| formula | space group | case | experiment | method | remark | result |
|---|---|---|---|---|---|---|
| Zr3Ta3Al2C4 | P3m1 | neutral Ta vacancy (site 1 of 3), 36-atom cell | - | HSE06 | - | near-Fermi-level density of states (DOS, window half-width ≈ 0.4 eV) 0.199 states/eV per atom |
| MoZrGe | Pnma | (010)-oriented surface, film 7.1 angstroms in thickness | - | HISS | doubtful: it includes the strain energy of another functional's geometry | E_surf 2.56 J/m^2 |
| Ir3Mo2B5 | Imm2 | neutral Ir monovacancy (V_Ir) (4-fold site), 50-site supercell | - | vdW-DF | - | near-Fermi-level density of states (DOS, window half-width ≈ 0.4 eV) 0.373 states/eV per atom |
| PbTe2 | Pnnm | (100)-oriented surface, film 9.2 angstroms in thickness | - | BEEF-vdW | - | computed energy band gap 0.00 eV |
| Li2CuSn2 | I41/amd | (001) surface, 9.6 Å film | - | GGA-PBEsol | - | vacuum work function 3.84 eV |
| Mo3CrB4 | Cm | - | - | GGA-PBEsol | - | near-Fermi-level density of states (DOS, window half-width ≈ 0.4 eV) 0.517 states/eV per atom; mixing energy relative to CrB and MoB in the Cmcm structure 30.24 meV atom⁻¹ |
| PdSiS3 | C2/m | - | - | r2SCAN+rVV10 | - | orientationally averaged effective hole mass (harmonic average) 1.452 m_0; median of the energy distribution of optical transitions 5.088 eV |
| ordered Ba0.75Sr0.25Si2 | P-3m1 | - | - | HSE06 | doubtful: it includes the strain energy of another functional's geometry | formation energy from the elements -0.37 eV/atom |
| AgRh2Se4 | I4_1/amd | Se-site Cl (Cl_Se), 1 of 16 replaced | - | r2SCAN+SOC | doubtful: it includes the strain energy of another functional's geometry | energy of substitution -0.44 eV |
| YFrPo2 | P6_3/mmc | neutral Po monovacancy (V_Po), 32-atom supercell, referenced to the pure elements | - | mBEEF | doubtful: it includes the strain energy of another functional's geometry | formation energy E_f 3.68 eV |
| Zr4YN4 | I4/m | (001)-oriented surface, film 9.1 angstroms in thickness | - | HSE06 | - | near-Fermi-level density of states (DOS, window half-width ≈ 0.2 eV) 0.410 states/eV per atom |
| Nb3CN2 | Immm | - | - | AM05 | doubtful: it includes the strain energy of another functional's geometry | formation energy from the elements -1.09 eV/atom |
| SrCuO2 | - | (100) film, about 9 Å thick | - | GGA-PBEsol | - | vacuum work function 2.62 eV |
| ordered Sc0.5Al0.5N | C2/m | Al-site Ge (Ge_Al) (site 3 of 3), 1 of 8 replaced | - | HSE06 | doubtful: it includes the strain energy of another functional's geometry | energy of substitution 4.29 eV |
| AlAu3Ni4 | Fmmm | - | - | r²SCAN | - | cell parameter a 5.537 Å; lattice constant b 5.541 Å; lattice parameter c 13.96 Å; ρ 13.22 g cm⁻³; mean nearest-neighbour distance 2.598 Å; average distance from Ni to its 12 nearest neighbors 2.672 Å |
| Al2Sr3Ge2 | - | (010) slab, about 7 Å thick, with indium in place of the outermost aluminum | - | GGA-PBEsol | - | mean nearest-neighbour distance 2.853 Å; thickness between the outermost atoms 5.722 Å; nearest-neighbour separation between a substitutional atom and the host film 2.594 Å |
| Pb3InPd2 | Fmm2 | - | - | r²SCAN | - | near-Fermi-level density of states (DOS, window half-width ≈ 0.4 eV) 0.404 states/eV per atom; mixing energy relative to PdIn2 and PdPb2 in the I4/mcm structure 9.617 meV atom⁻¹ |
| Zn3Pd2PtMg3 | P-62m | neutral Zn on the Pd site (Zn_Pd), 27-atom supercell, referenced to the pure elements | - | MACE-MPA-0 (machine-learned potential) | - | formation energy E_f 1.10 eV |
| ordered W0.2Mo0.8Se2 | Cm | atomically thin sheet, 2-layer | bulk W0.2Mo0.8Se2 (alloy, P63/mmc): smallest direct gap 1.55 eV (single crystal, 300 K, A exciton transition energy, exciton binding not added, piezoreflectance) | r2SCAN+D3(BJ) | - | computed energy band gap 1.31 eV |
| Ga2Ir3La3 | P2_1/m | neutral Ga on the Ir site (Ga_Ir) (8-fold site), 32-atom supercell, referenced to the pure elements | - | HSE06 | doubtful: it includes the strain energy of another functional's geometry | formation energy E_f 0.62 eV |
| Al2Zn2Ca | P4/nmm | (110)-oriented surface, film 6.2 angstroms in thickness | - | HSE06 | doubtful | near-Fermi-level density of states (DOS, window half-width ≈ 0.2 eV) 0.431 states/eV per atom |
| CaCo2BP | I4mm | (100) surface, 3.6 Å film | - | r²SCAN | doubtful: it includes the strain energy of another functional's geometry | E_surf 2.10 J/m^2 |
| In3AuMg12 | P4/mmm | neutral In monovacancy (V_In) (site 2 of 2), 32-atom supercell, referenced to the pure elements | - | OFR2 | doubtful: it includes the strain energy of another functional's geometry | formation energy E_f 1.33 eV |
| Rh3Ir2 | P2_1/m | - | - | GGA-PBEsol | - | near-Fermi-level density of states (DOS, window half-width ≈ 0.2 eV) 1.113 states/eV per atom; isotropic shear modulus μ (Hill approximation) 202.5 GPa; Young's modulus (Voigt–Reuss–Hill average) 505.0 GPa; Hill-averaged Poisson ratio 0.247; longitudinal sound velocity vl (polycrystalline) 5.991 km s⁻¹; vt (polycrystal) 3.472 km s⁻¹ |
| A15 IrNb3 | - | Ir-site vanadium, 1 of 8 replaced | - | r2SCAN+SOC | doubtful | energy of substitution 1.87 eV |
| BaSrCl4 | R-3m | O substituting for Cl (10-fold site), 1 in 16 | - | PBEsol+SOC | - | total magnetic moment per cell 1 Bohr magnetons; largest local magnetic moment (spin contribution) 0.715 Bohr magnetons; highest atom-resolved orbital moment mL in absolute value 0.006 Bohr magnetons |
| AlTl2F5 | Cmcm | Tl-site In (In_Tl), 1 of 8 replaced | - | LDA | - | computed widest DOS gap near the Fermi level EF 2.905 eV; computed HOMO-LUMO energy gap ΔEHL 2.905 eV |
| Zn4LaMg2 | I4/mmm | neutral La monovacancy (V_La), 28-site supercell | - | HSE06 | - | near-Fermi-level density of states (DOS, window half-width ≈ 0.4 eV) 0.265 states/eV per atom |
| CaCuPtGe2 | I-4m2 | (100) surface, 6.3 Å film | - | HSE12+SOC | doubtful: it includes the strain energy of another functional's geometry | E_surf 1.07 J/m^2 |
| AuYCaGe | F-43m | - | - | TASK | - | near-Fermi-level density of states (DOS, window half-width ≈ 0.2 eV) 0.185 states/eV per atom; mean Fermi speed 4.771 10⁵ m/s |
| Hf2VTe6 | P-1 | Cr substituting for V, 1 in 4 | - | PET-OMat-S (machine-learned potential) | doubtful: it includes the strain energy of another functional's geometry | energy of substitution 0.25 eV |
| Zn2Au2Sr | I4/mmm | (100)-oriented surface, film 4.2 angstroms in thickness | - | r2SCAN+D3(BJ) | doubtful: the k-mesh, or the interpolation on it, may be too coarse | vacuum work function 3.42 eV |